{"formula": "HfCp(NMe2)3 adsorbed on Co(0001), with a full layer of H in fcc hollows", "case": "adsorbed without dissociation, 1.19/nm²", "xc": "r2SCAN+rVV10", "remark": "not checked against measurements", "electronic adsorption energy ΔE_ads, exothermic negative [eV]": -1.00}
{"formula": "NH2(ads) on bare monoclinic-phase HfO2(001)", "case": "adsorbed without dissociation, 0.95/nm²", "xc": "ωB97M-V//r2SCAN+rVV10", "remark": "not checked against measurements; the surface is metastable, as it has a lower form", "electronic adsorption energy ΔE_ads, exothermic negative [eV]": -1.52}
{"formula": "Co(CH2CHCH2)(CO)3 adsorbed on Co/Si-terminated CoSi(100) precovered with 14.1 Si per nm²", "case": "1.56 nm² cell", "xc": "r2SCAN+rVV10//rev-vdW-DF2", "remark": "the same calculation in rev-vdW-DF2 missed its lab check on clean surfaces; the slab's lower magnetic state isn't used", "adsorbate binding energy (negative = attractive) [eV]": -0.63}
{"formula": "CH3CH2CH2CH3 adsorbed on the Al/Sc-terminated Al3Sc(111) surface", "xc": "r2SCAN+rVV10//rev-vdW-DF2", "remark": "the same calculation in rev-vdW-DF2 missed its lab check", "adsorbate binding energy (negative = attractive) [eV]": -0.43, "energy of formation from CH4(g) and H2(g) [eV]": 1.79}
{"formula": "NO adsorbed on bare Pt(111)", "case": "coverage 0.94 per nm², intact", "xc": "vdW-DF2", "remark": "the same calculation in r2SCAN+rVV10 missed its lab check", "electronic adsorption energy ΔE_ads, exothermic negative [eV]": -1.47}
{"formula": "MoF6 adsorbed on Mo(321) precovered with 10.8 H per nm²", "case": "1.11 nm² cell", "xc": "r2SCAN+rVV10//rev-vdW-DF2", "remark": "the same calculation in rev-vdW-DF2 missed its lab check on clean surfaces; an adsorbed state may be short-lived; a ligand has nearly left the adsorbed molecule", "adsorbate binding energy (negative = attractive) [eV]": -3.16}
{"formula": "adsorbed CH2CHCHCCH2 on Ni–Si-terminated NiSi(010) (lattice constants ordered b < a < c)", "xc": "rev-vdW-DF2", "remark": "this method missed its lab check", "adsorbate binding energy (negative = attractive) [eV]": -3.38, "energy of formation from CH4(g) and H2(g) [eV]": 3.80}
{"formula": "adsorbed CO on clean In0.5Ga0.5As(110)", "case": "adsorbed without dissociation, 0.69/nm²", "xc": "HSE06-D3//r2SCAN+rVV10", "remark": "the same calculation in r2SCAN+rVV10 missed its lab check; the alloy is an ordered stand-in", "electronic adsorption energy ΔE_ads, exothermic negative [eV]": -0.42}